Crystal  Case  Method  Remark  Breaking Ti-Cl bond distance at the TS [Å]  Transition-state net Bader charge of the adsorbate [e]  Zero-point energy contribution to the forward activation barrier [eV]
decomposition of adsorbed Ti(CH₃)Cl₃ to adsorbed Ti(CH₃)Cl₂ and adsorbed Cl on silicon-terminated C54 TiSi₂(111) with 17.6 preadsorbed hydrogen atoms per square nanometer  1.36 nm² surface supercell  rev-vdW-DF2  the layer has a lower arrangement that the search missed; the barrier may be far too high, as the path may not begin at the reactant's lowest pose; the saddle has no imaginary mode on a rigid slab; the surface itself rearranges; the search may have missed a lower arrangement of the layer; may include a further rebuilding of the surface  2.63  -0.23  -0.05